Calculated properties

Within DFT (PBEsol), FeNiZn2 in P4/mmm (remark: without LO-TO splitting) is found to have a top zone-centre optical mode of 272 cm^-1.

CSi₉Sn₄ in Cm was studied in HSE06 hybrid DFT, where its formation energy equals 0.3 eV per atom.

Within DFT (PBEsol), ordered YAgZr₀.₅Ti₀.₅S₄ in C2/m is found to have a volume per atom of 22 A^3/atom.

Pd_Sn in L12 Pt₃Sn in Pm3̄m (1 in 8) was studied in r2SCAN meta-GGA, where its unit-cell parameter a equals 4.013 Å, its ⟨dNN⟩ (dopant site, 12-fold coordination) equals 2.831 Å and its change in cell volume per atom equals -0.905 %.